DFT-r2SCAN run on SnLa₃ [Cmcm, No. 63] finished: ρ_calc = 6.86 g/cm3, E_hull (compound itself excluded from the hull) = 6 meV atom⁻¹, cohesive energy per atom = 4.30 eV per atom, N(E_F) = 0.78 per eV per atom